Calculated properties

The recoil ejection of F from the surface of p(2×2)-reconstructed Ge(100) slab (initially adsorbate-free, tilted dimers) with F added at a surface density of 12.5 nm⁻² (F recoil perpendicular to and away from the surface, outermost site, 1 F–Ge surface bond, cell area 1.28 nm², 0 K) was studied in r²SCAN+rVV10 on r²SCAN geometries (remark: the same calculation in r2SCAN missed its lab check on differences between elements' cohesive energies), where its frozen-atom removal energy (to take neutral F far away with every atom frozen) equals 4.96 eV.